CaAg10Zn2 in C2/m, no spin by r2SCAN -> volume per atom 18.2 Å³/atom
Ca$_{5}$NbN$_{5}$ in Pbcm, #57 by r2SCAN -> net spin moment 0.00 μB per atom